Calculated properties

gaseous Ni(SiH3)Cl
functional: ωB97M-V//ωB97X-D3(BJ)
ground-state spin multiplicity: 3

amorphous In-Ga oxide (In:Ga = 1:1), O atom (bonded to 1 In and 2 Ga; to 2 In and 2 Ga without the defect; 2.47 Å from the defect) at an O vacancy holding two H (charge 0; as two H on metals; the missing O was bonded to 1 In and 2 Ga; nearest metals Ga at 1.8 Å, In at 2.1 Å, Ga at 2.9 Å, Ga at 3.0 Å and Ga at 3.3 Å)
functional: HSE06 on r2SCAN geometries
remark: such values missed their lab check; a learned potential made the glass; includes a lasting rearrangement of the glass
¹⁷O QCC (C_Q): 5.44 MHz